DFT results

Cu<sub>4</sub>SiGeS<sub>6</sub> in P1 by AM05 => directional harmonic mean hole mass ⟨1/m<sub>h</sub>*⟩⁻¹ 0.405 m_0
zircon-type LuVO4 in I41/amd, +1% uniaxial strain along [110] by HLE16 (remark: doubtful) => directional harmonic mean hole mass ⟨1/m<sub>h</sub>*⟩⁻¹ 5.396 m_0
Cu<sub>2</sub>PbSnSeTe<sub>3</sub> in Ama2 by r2SCAN => directional harmonic mean hole mass ⟨1/m<sub>h</sub>*⟩⁻¹ 0.582 m_0
BaGeTeO<sub>6</sub> in P-6c2 by PBEsol => directional harmonic mean hole mass ⟨1/m<sub>h</sub>*⟩⁻¹ 1.683 m_0
Sr<sub>2</sub>ScAuO<sub>6</sub> in Fm-3m, 3 GPa by SCAN (remark: doubtful) => directional harmonic mean hole mass ⟨1/m<sub>h</sub>*⟩⁻¹ 2.247 m_0
zirconia (ZrO<sub>2</sub>) in Pca2<sub>1</sub>, shear strain of +1.5% between the [010] and [100] directions by r2SCAN => directional harmonic mean hole mass ⟨1/m<sub>h</sub>*⟩⁻¹ 1.959 m_0, E<sub>strain</sub> 0.980 meV/atom, τ 1.843 GPa
In<sub>2</sub>ZrBr<sub>2</sub>I<sub>4</sub> in C2/m by PBEsol (remark: doubtful) => directional harmonic mean hole mass ⟨1/m<sub>h</sub>*⟩⁻¹ 0.601 m_0
TlNbOBr4 in C2, +1.6% biaxial strain in the (010) plane by rev-vdW-DF2 => directional harmonic mean hole mass ⟨1/m<sub>h</sub>*⟩⁻¹ 0.576 m_0, E<sub>strain</sub> 1.320 meV/atom, mean in-plane stress (negative in compression) 0.544 GPa
Sr<sub>2</sub>ScTaO<sub>6</sub> in P4/mmm by mBJ (remark: doubtful) => directional harmonic mean hole mass ⟨1/m<sub>h</sub>*⟩⁻¹ 1.691 m_0
Ga<sub>2</sub>B<sub>3</sub>N<sub>5</sub> in Cm, +0.75% biaxial strain parallel to (010) by r2SCAN (remark: doubtful) => directional harmonic mean hole mass ⟨1/m<sub>h</sub>*⟩⁻¹ 0.636 m_0
ScLuO3 in R-3c, on the lattice of YLuO3 by PBEsol => directional harmonic mean hole mass ⟨1/m<sub>h</sub>*⟩⁻¹ 0.795 m_0
MgGeO<sub>2</sub> in I4mm by LDA => directional harmonic mean hole mass ⟨1/m<sub>h</sub>*⟩⁻¹ 0.969 m_0